compound  case  functional  remark  result
the reaction CH2OH* → HCHO* + H* on Cu(111)  -  optB88-vdW//rev-vdW-DF2  not checked against measurements  energy change of the surface reaction, each species adsorbed on its own -0.03 eV
bond-breaking step that turns adsorbed Al(CH3)2Cl into adsorbed Al(CH3)2 plus chlorine adatom on Al/Sc-terminated Al3Sc(111)  -  r²SCAN+rVV10//rev-vdW-DF2  this method puts whole depositions too far uphill  energy change of the surface reaction, each species adsorbed on its own -0.20 eV
bare Ru(0001)  reaction RuCpEt(CO)2 → C9H9O2Ru* + H* (by C-H scission; RuCpEt(CO)2 = dicarbonyl(cyclopentadienyl)(ethyl)ruthenium) at a full inhibitor layer of acetic acid (bound by AcOH → C2H3O2* + ½ H2; 7.6 per nm²), less one molecule per cell,, 1.57 nm² cell  r²SCAN+rVV10  not checked against measurements; a product has no bond to the surface, and might desorb; other bonds change too  ΔE_rxn (separated reactants → adsorbed products) 0.48 eV
Al2O3 in non-crystalline form  reaction Al-O + H2 → Al-H + H-O of one molecule with one Al-O bond, mean over 3 typical bonds  r²SCAN on r²SCAN+rVV10 geometries  the same calculation in r2SCAN+rVV10 missed its lab check on reaction energies; a learned potential made the glass; the search is unsure in glasses with a metal; many such bonds gave no path; at some sites the attacked bond doesn't fully break  energy of the product minus that of the free molecule plus the empty glass 1.91 eV
reaction CH2CHO* + O* → CHCHO* + OH* on the W(110) surface  -  rev-vdW-DF2  not checked against measurements  energy change of the surface reaction, each species adsorbed on its own 0.74 eV
reaction Ru(EtCp)2* → Ru(cyclo[C(CHCH3)CHCHCHCH])(EtCp)* + H* on Al-terminated RuAl(100)  -  rev-vdW-DF2  this method puts whole depositions too far uphill; a bond is so stretched that an adsorbate may be little more than its pieces  energy change of the surface reaction, each species adsorbed on its own -0.96 eV
surface reaction SiCl3F* → SiCl3* + F* on the Si-terminated MnP-type RhSi(011) surface (axes b < a < c)  -  r²SCAN+rVV10//rev-vdW-DF2  not checked against measurements  energy change of the surface reaction, each species adsorbed on its own -1.18 eV
β-Si3N4(0001) with 6.0 surface NH2 and 6.0 surface NH species per square nanometre  reaction N-H* + CoCp2 → N-Co(C5H5)* + CpH (first ligand exchange), 1.50 nm² cell  rev-vdW-DF2//r²SCAN+rVV10  not checked against measurements; its electronic state is in doubt  overall reaction energy, from separated reactants to separated products 1.68 eV; energy of the separated products relative to the separated reactants, at the best site found 1.54 eV; desorption energy of the gas-phase product 0.50 eV
reaction RuCl3* → RuCl2* + Cl* on Ru/Si-terminated CsCl-type RuSi(110)  -  rev-vdW-DF2  this method puts whole depositions too far uphill  energy change of the surface reaction, each species adsorbed on its own -0.17 eV
Rh(111) whose terrace holds 1.0 F atoms per nm²  etch step *RhF + *F → RhF2(g) (the Rh is an adatom, and takes F from the terrace), 0.99 nm² cell  RPBE//r²SCAN+rVV10  not checked against measurements; its electronic state is in doubt; r2SCAN+rVV10's magnetism here may be an artefact; the open-shell product is less sure  overall reaction energy to the desorbed products 1.96 eV; desorption energy of the volatile product 2.10 eV
CH3Br* dissociation to CH3* + Br* at the (321) surface of molybdenum  -  r²SCAN+rVV10//rev-vdW-DF2  not checked against measurements  energy change of the surface reaction, each species adsorbed on its own -2.93 eV
the reaction Mo(NH2)I* → Mo(HI)(NH)* on Mo/N-terminated β-Mo2N(001)  -  optB88-vdW//rev-vdW-DF2  this method puts whole depositions too far uphill; the program warned about an electronic state  energy change of the surface reaction, each species adsorbed on its own 2.46 eV